Computed values

monoclinic TaNiPt (C2/m), superlattice, 2/2 stacking
functional: GGA-PBEsol
cell volume per atom: 14.5 Å^3/atom

hexagonal NaLaNiCuAs₂ (P6̄m2), superlattice, 2/2 stacking
functional: OFR2
cell volume per atom: 19.8 Å^3/atom

monoclinic ZnCdSb₂P₂ (Pm), superlattice, 1/1 stacking
functional: DFT-LDA
cell volume per atom: 21.1 Å^3/atom

trigonal InBiTeSe (P3m1), superlattice, 3/3 stacking
functional: HSE06 hybrid DFT
cell volume per atom: 31.1 Å^3/atom

SrCaMg4In2O2 (P4/mmm), 1 + 1 superlattice
functional: MACE-MPA-0 (machine-learned potential)
cell volume per atom: 20.1 Å^3/atom

hexagonal Zr₂PdAuGa₂ (P6̄m2), superlattice, 1/1 stacking
functional: r2SCAN meta-GGA
cell volume per atom: 17.6 Å^3/atom

tetragonal YPd₂SiP (I4mm)
functional: r2SCAN meta-GGA
cell volume per atom: 16.7 Å^3/atom

NbWFe2Co8 (P-4m2), 2 + 2 superlattice
functional: GGA-PBEsol
cell volume per atom: 11.4 Å^3/atom